A defect pair of O-site C and Hf-site Mg in monoclinic hafnium oxide [P2₁/c] (charge +2, at a 3-fold site of O, C1 symmetry, local vibrational mode: the highest of 3, mainly a stretch of O-C) was studied in DFT-r2SCAN, where its fraction of the mode's kinetic energy localized on the defect's C atom equals 0.60, its mode kinetic energy fraction on O at 1.31 Å from the defect's C equals 0.33 and its mode kinetic energy fraction on O at 1.33 Å from the defect's C equals 0.07.

P on Si's site next to interstitial C in 4H-SiC [P63mc] (4H polytype, charge +1, Cs symmetry, local vibrational mode: the 2nd highest of 4, mainly a stretch of C-P) was studied in DFT-r2SCAN (remark: the ground state's spin is unsure), where its fractional contribution to the mode kinetic energy from one C neighbor 1.36 Å from the defect's C equals 0.76, its fraction of the mode's kinetic energy localized on the defect's P atom equals 0.14 and its fractional contribution to the mode kinetic energy from a Si atom in the neighbourhood of the defect equals 0.06.

Zr on Si's site next to interstitial H in alpha-quartz SiO2 [P3221] (charge -1, C1 symmetry, local vibrational mode: the 2nd highest of 4) was studied in DFT-r2SCAN, where its fraction of the mode's kinetic energy localized on the defect's H atom equals 0.92, its mode kinetic energy fraction on O at 2.15 Å from the defect's H equals 0.03, its fractional contribution to the mode kinetic energy from an O atom in the neighbourhood of the defect equals 0.02 and its tilt of the defect H atom's oscillation direction away from the c-axis equals 73 deg.

A defect pair of Sb on a lattice site and C at an interstitial site in diamond cubic silicon [Fd3̄m] (charge +1, Cs symmetry, local vibrational mode: the 2nd highest of 3, mainly a stretch of Si-C) was studied in DFT-r2SCAN, where its fraction of the mode's kinetic energy localized on the defect's C atom equals 0.76, its kinetic energy distribution (KED) fraction for one silicon atom 1.73 Å from the defect's carbon equals 0.21, its kinetic energy distribution (KED) fraction for one silicon atom 1.81 Å from the defect's carbon equals 0.03 and its vibration angle of the defect's C atom from a ⟨100⟩ direction equals 26 deg.

Within DFT-r2SCAN, a defect pair of Si-site B and Si-site C in beta-silicon nitride (charge 0, C1 symmetry, local vibrational mode: the 5th highest of 5, in a phonon gap) (remark: may lie within the host's longitudinal optical band) is found to have a fraction of the mode's kinetic energy localized on the defect's B atom of 0.26, a mode kinetic energy fraction on N at 1.42 Å from the defect's C of 0.09, a mode kinetic energy fraction on N at 1.34 Å from the defect's C of 0.08, a fractional contribution to the mode kinetic energy from a Si atom in the neighbourhood of the defect of 0.06, a mode kinetic energy fraction on N at 1.56 Å from the defect's B of 0.03 and a mode kinetic energy fraction on N at 1.44 Å from the defect's C of 0.03.